| compound | space group | functional | incompressibility [GPa] |
|---|---|---|---|
| Al4 Au1 Cu1 | I422 | PET-OMAD-S (machine-learned potential) | 107 |